Simulation summary

[r2SCAN+rVV10] InGaZnO4 (amorphous, initially bare) after HBr adsorption to a surface coverage of 7.7 per square nanometer, periodic surface cell, 1.16 nm² in area (remark: a rebuilt layer, which a real surface needn't reach; from a provisional projection; one patch of a glass that a learned potential made): mean ICOHP of the intact back bonds to O before the modification (lifted surface In bonded to 2 Br of the added atoms) = -5.23 eV, mean ICOHP of the intact back bonds to O after the modification (lifted surface In bonded to 2 Br of the added atoms) = -3.12 eV
[r2SCAN+rVV10] a rearranged form of bare monoclinic HfO2(001), after adsorbing 11.4 HBr per nm², 1.05 nm² cell (remark: a rebuilt layer, which a real surface needn't reach; from a provisional projection): mean ICOHP of the intact back bonds to O before the modification (surface Hf bonded to 1 Br of the added atoms) = -5.18 eV, mean ICOHP of the intact back bonds to O after the modification (surface Hf bonded to 1 Br of the added atoms) = -4.77 eV